Computed values

r2SCAN+rVV10 gives InSb2Se4Cl (C2/m) a number of electrons in occupied 4p states per Se atom of 4.4, a band center ε_4p − E_VBM of occupied Se states of -2.38 eV, a number of electrons in occupied 3p states per Cl atom of 5.5 and a band center ε_3p − E_VBM of occupied Cl states of -2.98 eV.
HSE06 gives RbIn2CrF6 (Pnnm) a calculated minimum vertical gap between the valence and conduction bands of 3.78 eV.
r²SCAN gives BaMg3Au (P21/m) a real part of the dielectric constant at a wavelength of 633 nm of -14 and an imaginary part of the dielectric function at 633 nm of 15.
r²SCAN predicts that RbBe2(BO3)F2 (R-3c) has a m_e* of 0.56 m_0.